Simulation summary

With DFT (r2SCAN), we obtain for YSc₅Rh₄ in No. 123 a real dielectric function ε_1(633 nm) of -4.0 and a dielectric loss factor ε″ at 633 nm wavelength of 12.
Calculations on La₆CP₂Se₃ in No. 12 with r²SCAN+rVV10 yield a real dielectric function ε_1(633 nm) of 6.0 and a dielectric loss factor ε″ at 633 nm wavelength of 2.3.